## gas-phase reaction CoCp(C2H4)(CO) → CoCp(C2H4) + CO
a collision-limit estimate on ωB97M-V//PBE0-D3(BJ) results
remark: not checked against measurements; unsure, as CCSD(T) disagrees
log₁₀ of the upper-bound high-pressure-limit rate coefficient in s⁻¹ at 200 °C: 9.5
log₁₀ of the upper-bound high-pressure-limit rate coefficient in s⁻¹ at 300 °C: 11.1
log₁₀ of the upper-bound high-pressure-limit rate coefficient in s⁻¹ at 400 °C: 12.3

## gas-phase reaction Y(nPr)Cl2 → YCl2 + nPr
a collision-limit estimate on PBE0-D3(BJ) results
remark: not checked against measurements
log₁₀ of the upper-bound high-pressure-limit rate coefficient in s⁻¹ at 200 °C: -10.4
log₁₀ of the upper-bound high-pressure-limit rate coefficient in s⁻¹ at 300 °C: -5.2
log₁₀ of the upper-bound high-pressure-limit rate coefficient in s⁻¹ at 400 °C: -1.5

## gas-phase reaction AsMe2(iPr) → AsMe2 + iPr
a collision-limit estimate on r2SCAN-D4//PBE0-D3(BJ) results
remark: not checked against measurements
log₁₀ of the upper-bound high-pressure-limit rate coefficient in s⁻¹ at 200 °C: -4.5
log₁₀ of the upper-bound high-pressure-limit rate coefficient in s⁻¹ at 300 °C: -0.3
log₁₀ of the upper-bound high-pressure-limit rate coefficient in s⁻¹ at 400 °C: 2.7

## gas-phase reaction Mo(CO)5 → Mo(CO)4 + CO
a collision-limit estimate on ωB97M(2)//PBE0-D3(BJ) results
remark: not checked against measurements
log₁₀ of the upper-bound high-pressure-limit rate coefficient in s⁻¹ at 200 °C: 0.8
log₁₀ of the upper-bound high-pressure-limit rate coefficient in s⁻¹ at 300 °C: 3.8
log₁₀ of the upper-bound high-pressure-limit rate coefficient in s⁻¹ at 400 °C: 5.9

## the gas-phase reaction InH3(CO) → InH3 + CO
a collision-limit estimate on PBE0-D3(BJ) results
remark: not checked against measurements
log₁₀ of the upper-bound high-pressure-limit rate coefficient in s⁻¹ at 200 °C: 12.8

## gas-phase reaction Li(allyl) → Li + allyl
a collision-limit estimate on r2SCAN-D4//PBE0-D3(BJ) results
remark: not checked against measurements
log₁₀ of the upper-bound high-pressure-limit rate coefficient in s⁻¹ at 200 °C: -5.1
log₁₀ of the upper-bound high-pressure-limit rate coefficient in s⁻¹ at 300 °C: -1.4
log₁₀ of the upper-bound high-pressure-limit rate coefficient in s⁻¹ at 400 °C: 1.2

## gas-phase reaction GaH2(NEt2) → GaH(NEt2) + H
a collision-limit estimate on CCSD(T)//PBE0-D3(BJ) results
remark: not checked against measurements
log₁₀ of the upper-bound high-pressure-limit rate coefficient in s⁻¹ at 200 °C: -21.3
log₁₀ of the upper-bound high-pressure-limit rate coefficient in s⁻¹ at 300 °C: -14.6
log₁₀ of the upper-bound high-pressure-limit rate coefficient in s⁻¹ at 400 °C: -9.9

## gas-phase reaction [GaCl2(NH2)]2 → 2 GaCl2(NH2)
a collision-limit estimate on ωB97M-V//PBE0-D3(BJ) results
remark: not checked against measurements
log₁₀ of the upper-bound high-pressure-limit rate coefficient in s⁻¹ at 200 °C: -3.9
log₁₀ of the upper-bound high-pressure-limit rate coefficient in s⁻¹ at 300 °C: 0.5
log₁₀ of the upper-bound high-pressure-limit rate coefficient in s⁻¹ at 400 °C: 3.6

## gas-phase reaction [MoCp(CO)3]2 → 2 MoCp(CO)3
a collision-limit estimate on PBE0-D3(BJ) results
remark: not checked against measurements
log₁₀ of the upper-bound high-pressure-limit rate coefficient in s⁻¹ at 200 °C: 3.4
log₁₀ of the upper-bound high-pressure-limit rate coefficient in s⁻¹ at 300 °C: 6.6
log₁₀ of the upper-bound high-pressure-limit rate coefficient in s⁻¹ at 400 °C: 8.8

## gas-phase reaction [AgH]2 → 2 AgH
a collision-limit estimate on PBE0-D3(BJ) results
remark: not checked against measurements
log₁₀ of the upper-bound high-pressure-limit rate coefficient in s⁻¹ at 200 °C: 3.6
log₁₀ of the upper-bound high-pressure-limit rate coefficient in s⁻¹ at 300 °C: 5.6
log₁₀ of the upper-bound high-pressure-limit rate coefficient in s⁻¹ at 400 °C: 7.0

## the gas-phase reaction GaMe2(SMe) → GaMe2 + SMe
a collision-limit estimate on PBE0-D3(BJ) results
remark: not checked against measurements
log₁₀ of the upper-bound high-pressure-limit rate coefficient in s⁻¹ at 200 °C: -19.2
log₁₀ of the upper-bound high-pressure-limit rate coefficient in s⁻¹ at 300 °C: -12.6
log₁₀ of the upper-bound high-pressure-limit rate coefficient in s⁻¹ at 400 °C: -8.0

## gas-phase reaction [Hf(NCO)4]2 → 2 Hf(NCO)4
a collision-limit estimate on PBE0-D3(BJ) results
remark: not checked against measurements
log₁₀ of the upper-bound high-pressure-limit rate coefficient in s⁻¹ at 200 °C: 8.6
log₁₀ of the upper-bound high-pressure-limit rate coefficient in s⁻¹ at 300 °C: 10.3
log₁₀ of the upper-bound high-pressure-limit rate coefficient in s⁻¹ at 400 °C: 11.5

## gas-phase reaction GeMe(OH)3 → GeMe(OH)2 + OH
a collision-limit estimate on r2SCAN-D4//PBE0-D3(BJ) results
remark: not checked against measurements
log₁₀ of the upper-bound high-pressure-limit rate coefficient in s⁻¹ at 200 °C: -28.3
log₁₀ of the upper-bound high-pressure-limit rate coefficient in s⁻¹ at 300 °C: -20.1
log₁₀ of the upper-bound high-pressure-limit rate coefficient in s⁻¹ at 400 °C: -14.4

## gas-phase reaction Cu(hfac)2(OMe2) → Cu(hfac)2 + Me2O, hfac: hexafluoroacetylacetonato
a collision-limit estimate on ωB97M(2)//PBE0-D3(BJ) results
remark: not checked against measurements
log₁₀ of the upper-bound high-pressure-limit rate coefficient in s⁻¹ at 200 °C: 11.5
log₁₀ of the upper-bound high-pressure-limit rate coefficient in s⁻¹ at 300 °C: 12.7

## the gas-phase reaction Ti(NH2)4 → Ti(NH2)3 + NH2
a collision-limit estimate on ωB97M(2)//PBE0-D3(BJ) results
remark: not checked against measurements
log₁₀ of the upper-bound high-pressure-limit rate coefficient in s⁻¹ at 200 °C: -21.3
log₁₀ of the upper-bound high-pressure-limit rate coefficient in s⁻¹ at 300 °C: -14.4
log₁₀ of the upper-bound high-pressure-limit rate coefficient in s⁻¹ at 400 °C: -9.6

## gas-phase reaction Co(C2Me2)(CO)2(NO) → Co(CO)2(NO) + butyne, C2Me2: 2-butyne, butyne: 2-butyne
a collision-limit estimate on ωB97M-V//PBE0-D3(BJ) results
remark: not checked against measurements; the functionals disagree widely; spin-contaminated
log₁₀ of the upper-bound high-pressure-limit rate coefficient in s⁻¹ at 200 °C: 9.9
log₁₀ of the upper-bound high-pressure-limit rate coefficient in s⁻¹ at 300 °C: 11.4
log₁₀ of the upper-bound high-pressure-limit rate coefficient in s⁻¹ at 400 °C: 12.4